Simulation summary

| formula | symmetry | method | average volume per atom [Å³ per atom] |
|---|---|---|---|
| Pb<sub>2</sub>Sn<sub>2</sub>Se<sub>3</sub>Te | P4/mmm, No. 123 | DFT (r2SCAN) | 29.9 |